First-principles data

ZrBiCuS4 (space group No. 74), at 0.5 GPa by DFT-r2SCAN (remark: without LO-TO splitting) → top zone-centre optical mode 340 cm^-1